Si (silicon), Mn in an interstitial position ($\mathrm{Mn_{i}}$), charge +2, spin 5/2, about Td symmetry, nucleus: Si with 4 Si at 2.35 Å, 4.82 Å from the atom with the most spin, mean of 4 alike; r2SCAN on HSE06 geometries (remark: the isotropic part lacks core polarization); ²⁹Si isotropic hyperfine coupling constant: -2.62 MHz; ²⁹Si dipolar hyperfine coupling T (A∥ = a$_{iso}$ + 2T): -0.79 MHz
4H-SiC (P63mc), As on Si's site next to N on C's site, 4H polytype, charge +1, spin 1/2, on the hexagonal site of C and the quasi-cubic site of Si, about Cs symmetry, nucleus: Si with 4 C at 1.88 Å, 3.03 Å from the atom with the most spin; HSE06 (remark: the isotropic part lacks core polarization); ²⁹Si isotropic hyperfine coupling constant: -18.8 MHz; ²⁹Si dipolar hyperfine coupling T (A∥ = a$_{iso}$ + 2T): -1.90 MHz
beta-silicon nitride, B-H pair ($\mathrm{B_{Si}}$–$\mathrm{H_{i}}$), charge -1, spin 1/2, about C1 symmetry, nucleus: Si with 4 N at 1.73 to 1.74 Å, 2.79 Å from the atom with the most spin; HSE06 (remark: this charge is never the stable one; the isotropic part lacks core polarization); ²⁹Si isotropic hyperfine coupling constant: -2.01 MHz; ²⁹Si dipolar hyperfine coupling T (A∥ = a$_{iso}$ + 2T): -0.49 MHz
low quartz (silica), Os atom occupying a Si lattice site ($\mathrm{Os_{Si}}$), charge +1, spin 1/2, about C2 symmetry, nucleus: Si with 4 O at 1.59 to 1.67 Å, 3.18 Å from the atom with the most spin, mean of 2 alike; DD-PBE0 on HSE06 geometries (remark: the isotropic part lacks core polarization); ²⁹Si isotropic hyperfine coupling constant: 0.26 MHz; ²⁹Si dipolar hyperfine coupling T (A∥ = a$_{iso}$ + 2T): -0.59 MHz